According to PBEsol on HSE06 geometries, Nb$_\text{Mg}$ in rocksalt magnesium oxide (charge 0, spin 3/2, about Oh symmetry, nucleus: Nb with 6 O at 2.21 Å, part of the defect and with the most spin) (remark: transition-metal guests' couplings missed their lab check; much of the isotropic part may be the PAW potential's error; the PAW potential put a test molecule's isotropic part far off; the orbital term is left out, and may be large) has an isotropic ⁹³Nb hyperfine coupling a of -144 MHz. According to PBEsol on HSE06 geometries, the F$_\text{i}$–Nb$_\text{Hf}$ complex in baddeleyite-type hafnium oxide (charge +1, spin 1/2, about C1 symmetry, nucleus: Nb with 7 O at 1.90 to 2.28 Å, part of the defect, 3.88 Å from the atom with the most spin) (remark: transition-metal guests' couplings missed their lab check) has an isotropic ⁹³Nb hyperfine coupling a of 0.92 MHz and an axial ⁹³Nb hyperfine coupling b (A∥ = a + 2b) of 0.31 MHz. According to PBEsol on HSE06 geometries, N on O's site next to Nb on Zr's site in monoclinic ZrO2 (space group P21/c) (charge -1, spin 1/2, on the O site with 4 Zr at a mean 2.21 Å, about C1 symmetry, nucleus: Nb with 6 O at 2.03 to 2.28 Å and 1 N at 2.04 Å, part of the defect and with the most spin) (remark: transition-metal guests' couplings missed their lab check; much of the isotropic part may be the PAW potential's error; the PAW potential put a test molecule's isotropic part far off; the orbital term is left out, and may be large) has an isotropic ⁹³Nb hyperfine coupling a of -123 MHz.